Computed values

* InTaO4 (Pnc2): r²SCAN energy relative to the P2/c order 29.83 meV/atom
* HfTe (P-6m2): MACE-MPA-0 (machine-learned potential) energy of formation -0.6 eV per atom
* NbCu2CoAl2 (Pmma), -2% uniaxial strain along [010]: r²SCAN volume 13 Å³ per atom
* SrSc2TiO6 (P4/mmm), in the SrSc2HfO6 lattice: HSEsol calculated smallest direct gap 1.137 eV